Formula	Space group	Method	Computed band gap [eV]
trigonal LaHfAsO6	P312	r²SCAN+rVV10	3.64
tetragonal BaCrNb4O8	P4/m	DFT (r2SCAN)	0.00
CoF4	R-3m	r²SCAN+U	0.72
monoclinic KTcO(AsO4)	C2/c	hybrid DFT (HSE06)	2.31